Computed values

We ran DD-PBE0 on HSE06 geometries on the point defect Mn_Si in Si (charge 0, spin 3/2, about C3v symmetry, nucleus: Mn with 4 Si at 2.42 to 2.48 Å, part of the defect and with the most spin) (remark: not checked against measurements; may be spin-contaminated; rough, as it's sensitive to the k-mesh) and found that its ⁵⁵Mn quadrupole coupling constant C_Q is -67.9 MHz.